Calculated properties

- Sr2HfZrO6 (P4/m): PBEsol (remark: doubtful: the cell and its end members may not have kept one structure) energy of mixing ΔE_mix (reference states: SrZrO3 and SrHfO3, both in space group Pmc21) 0.601 meV atom⁻¹